Simulation summary

Within ωB97M-V/SMD//B3LYP-D4, TS2 (aqueous Ge–Si cleavage by NH2O⁻, Ge(SiH3)3-SiH3 cluster model of SiGe) (3 further explicit waters, etchant at 1 mol/L, direct path with no adduct; at this point: Ge-O forms and H transfer) is found to have an intrinsic atomic orbital charge on the central Ge of 0.31 e, an intrinsic atomic orbital charge on the leaving Si of 0.02 e and a Ge-O Wiberg bond order (forming bond) of 0.15. Within ωB97M-V/SMD//B3LYP-D4, the second transition state in the aqueous cleavage of the Ge-Ge bond of Ge(GeH3)(OH)2-GeH3 (a cluster model of germanium) by water (6 further explicit waters, in pure water, direct path with no adduct; at this point: H transfer) is found to have an intrinsic atomic orbital charge on the central Ge of 1.32 e and an intrinsic atomic orbital charge on the leaving Ge of -0.14 e.